Simulation summary

Compound  Space group  System  Method  Result
TiSe2O6  P21/c  -  MACE-MPA-0 (machine-learned potential)  formation energy from the elements -1.7 eV per atom
Lu2O3  -  (0001) film, about 12 Å thick, with S for the outermost O  LAK  ionization potential 7.7 eV